Calculated properties

- SnGeTe2 (Pm): PET-OMat-S (machine-learned potential) lowest Γ-point phonon frequency excluding acoustic modes (imaginary reported as negative) 43.75 1/cm
- RhCuAl (Pmmm): MACE-MPA-0 (machine-learned potential) lowest Γ-point phonon frequency excluding acoustic modes (imaginary reported as negative) -105.0 1/cm
- Sn2SiGeO8 (Cmmm): SevenNet-0 (machine-learned potential) lowest Γ-point phonon frequency excluding acoustic modes (imaginary reported as negative) 117.7 1/cm
- MgZn3Se4 (Pm-3m): SevenNet-l3i5 (machine-learned potential) lowest Γ-point phonon frequency excluding acoustic modes (imaginary reported as negative) -67.83 1/cm
- CoCu3 (Pmm2): EAM (force field) lowest Γ-point phonon frequency excluding acoustic modes (imaginary reported as negative) 104.9 1/cm
- HfSiC2 (P3m1): DFT-PBEsol lowest Γ-point phonon frequency excluding acoustic modes (imaginary reported as negative) 25.84 1/cm
- Li2TaNbO6 (C2): MACE-MPA-0 (machine-learned potential) lowest Γ-point phonon frequency excluding acoustic modes (imaginary reported as negative) 41.04 1/cm
- Al2AsSb (R3m): PET-OMat-S+D3(BJ) (machine-learned potential) lowest Γ-point phonon frequency excluding acoustic modes (imaginary reported as negative) 53.14 1/cm
- Al2CS (P3m1): DFT-PBEsol lowest Γ-point phonon frequency excluding acoustic modes (imaginary reported as negative) 143.9 1/cm
- Ni3Cu3Al2 (R-3m): DFT-PBE lowest Γ-point phonon frequency excluding acoustic modes (imaginary reported as negative) 97.23 1/cm
- TlAsO4 (thallic arsenate) (I-4): DFT-PBEsol lowest Γ-point phonon frequency excluding acoustic modes (imaginary reported as negative) 28.94 1/cm
- AuCu2Ti (F-43m): SevenNet-0 (machine-learned potential) lowest Γ-point phonon frequency excluding acoustic modes (imaginary reported as negative) 65.03 1/cm
- Ga2AlAs3 (P3m1): DFT (r2SCAN) lowest Γ-point phonon frequency excluding acoustic modes (imaginary reported as negative) 57.63 1/cm
- GeSi7C8 (P3m1): DFT-PBEsol lowest Γ-point phonon frequency excluding acoustic modes (imaginary reported as negative) 94.85 1/cm, average electronic part of the relative permittivity 7.295, polarization-averaged long-wavelength refractive index 2.701, birefringence (ne − no) 0.062
- Sc2InN3 (P-3m1), +2.4% biaxial strain in the (0001) plane: DFT-PBE lowest Γ-point phonon frequency excluding acoustic modes (imaginary reported as negative) 106.7 1/cm
- Fe2CoPd (Pmmm): PET-OMat-S (machine-learned potential) lowest Γ-point phonon frequency excluding acoustic modes (imaginary reported as negative) 134.5 1/cm
- CdHgSTe (P3m1), -0.5% biaxial strain in the (0001) plane: Stillinger-Weber (force field) lowest Γ-point phonon frequency excluding acoustic modes (imaginary reported as negative) 55.81 1/cm
- SiC (carborundum) (P3m1), -2.4% biaxial strain in the (10-10) plane: DFT-PBEsol lowest Γ-point phonon frequency excluding acoustic modes (imaginary reported as negative) 160.6 1/cm, average electronic part of the relative permittivity 7.051, polarization-averaged long-wavelength refractive index 2.655; vs measured: unstrained SiC (3C, F-43m): electronic permittivity 6.52; unstrained SiC (4H, P63mc): refractive index 2.698 (at 498 nm)
- Li4CuF5 (I4/mmm): DFT-PBEsol lowest Γ-point phonon frequency excluding acoustic modes (imaginary reported as negative) -91.97 1/cm
- Na3As-type trilithium phosphide, -0.5% biaxial strain in the (11-20) plane: DFT-PBE lowest Γ-point phonon frequency excluding acoustic modes (imaginary reported as negative) 126.6 1/cm
- PbAsO3 (Fm-3m): DFT-PBEsol lowest Γ-point phonon frequency excluding acoustic modes (imaginary reported as negative) -153.9 1/cm
- hcp metallic silver: GFN1-xTB (tight binding) lowest Γ-point phonon frequency excluding acoustic modes (imaginary reported as negative) 65.78 1/cm
- AlSb (aluminium antimonide) (Pmmn), +1.6% biaxial strain in the (100) plane: DFT-PBE lowest Γ-point phonon frequency excluding acoustic modes (imaginary reported as negative) 24.97 1/cm
- ScAlO3 (scandium orthoaluminate) (Cm): SevenNet-l3i5 (machine-learned potential) lowest Γ-point phonon frequency excluding acoustic modes (imaginary reported as negative) 43.88 1/cm
- Ba3HfZr2O9 (Cmmm): SevenNet-l3i5 (machine-learned potential) lowest Γ-point phonon frequency excluding acoustic modes (imaginary reported as negative) 71.47 1/cm
- Ge3Si (R3m), +3.6% shear strain between [0001] and [11-20]: DFT-PBEsol lowest Γ-point phonon frequency excluding acoustic modes (imaginary reported as negative) 64.19 1/cm
- WRe (Cmmm), +2% biaxial strain in the (100) plane: EAM (force field) lowest Γ-point phonon frequency excluding acoustic modes (imaginary reported as negative) 87.48 1/cm
- H2ZnO2, free-standing 2D crystal, +0.5% biaxial strain in its plane: DFT (r2SCAN) lowest Γ-point phonon frequency excluding acoustic modes (imaginary reported as negative) 226.9 1/cm
- HgZnTe2 (P-4m2): revPBE+D3(BJ) lowest Γ-point phonon frequency excluding acoustic modes (imaginary reported as negative) 18.02 1/cm
- Eu3GaO (Pm-3m): SevenNet-0 (machine-learned potential) lowest Γ-point phonon frequency excluding acoustic modes (imaginary reported as negative) 46.97 1/cm
- CaZn2P2 (P-3m1): DFT-PBEsol lowest Γ-point phonon frequency excluding acoustic modes (imaginary reported as negative) 92.78 1/cm
- B2 RuAl (Pm-3m), +1.6% uniaxial strain along [001]: DFT-PBEsol lowest Γ-point phonon frequency excluding acoustic modes (imaginary reported as negative) 317.4 1/cm